## GaScO3 in Cmcm
r2SCAN results
calculated smallest direct gap: 4.024 eV

## SnWS$_{4}$ in Pmma
PBEsol results
calculated band gap: 0.0 eV

## AuCuBi$_{2}$O$_{2}$Se$_{2}$ in P$\bar{4}$m2
HSE06 results
remark: doubtful: it includes the strain energy of another functional's geometry
energy of formation: -0.6 eV/atom

## SnSi$_{3}$S$_{8}$ in C2
N12 results
volume: 24 Å³/atom

## RhSn$_{4}$ in P3$_{1}$21, at 2 GPa
HISS results
calculated band gap: 0.0 eV

## PuB$_{12}$ in Fm$\bar{3}$m, +3% uniaxial strain along [001], other dimensions held
HSE12s results
net moment: 0.4 μB/atom

## Ti$_{3}$CoS$_{6}$ in R3, R3 order with 45% unlike pairs
PET-OMat-S (machine-learned potential) results
energy relative to the R-3 order: 41.23 meV/atom

## Ti$_{3}$Ru$_{2}$Fe in P4/mmm
PBEsol results
energy of formation: -0.6 eV/atom

## Sc$_{2}$InB$_{2}$N$_{5}$ in R3m, at 1.5 GPa
SCAN results
density of states within about 0.2 eV of the Fermi level: 0.375 states/eV per atom

## In$_{7}$Te$_{10}$ in R32, +1.5% biaxial strain in the (0001) plane, other dimensions held
HSE06 results
calculated band gap: 1.7 eV

## Ga4N2AsSb in P3m1
MACE-MPA-0 (machine-learned potential) results
shear modulus (Hill average): 18.45 GPa
Young's modulus (Hill average): 49.21 GPa
elastic constant C11: 83.09 GPa
elastic constant C12: 32.51 GPa
elastic constant C13: 28.40 GPa
elastic constant C33: 99.71 GPa

## Cu$_{3}$IrCd$_{8}$ in Pm$\bar{3}$m
r²SCAN+SOC results
volume: 20 Å³/atom